Simulation summary

1. Pd13Sn2 [P-1]: PET-OMat-S (machine-learned potential) K0 153 GPa
2. Rh2NiInB [P4/mmm]: DFT-r2SCAN K0 205 GPa
3. InCdTiCl6 [P312]: PET-OMat-S (machine-learned potential) K0 16 GPa
4. RuC2 [Pmmn]: DFT-HSE06 K0 248 GPa
5. Fr2NaTlCl6 [Fm-3m]: PET-MAD-S 1.6 (machine-learned potential) K0 27 GPa
6. Ni2CuAl4 [Amm2]: PET-OMat-S (machine-learned potential) (remark: doubtful: the cell is unstable against strain in DFT) K0 124 GPa
7. Cd2SnPbPAs3 [P1]: BEEF-vdW K0 43 GPa
8. chalcopyrite ZnGeAs2: SOGGA11 K0 70 GPa
9. BaIrSnGe [P4/nmm]: DFT-PBEsol K0 59 GPa
10. Sr2ZrSnO6 [P21/c]: rigid-ion Morse (force field) K0 152 GPa
11. TaNbW2Ru4Co8 [I4mm]: SevenNet-0 (machine-learned potential) K0 264 GPa
12. CdAt2 [R-3m]: rVV10 K0 20 GPa
13. In2SnTeO8 [Cmmm]: DFT-PBEsol K0 168 GPa
14. Ga4SiGeTe2 [I-4]: PET-OMat-S+D3(BJ) (machine-learned potential) K0 51 GPa
15. La2Ir2Al3 [C2/m]: DFT-HSE06 K0 105 GPa
16. Mg7In [P-6m2]: DFT-HSE06 K0 39 GPa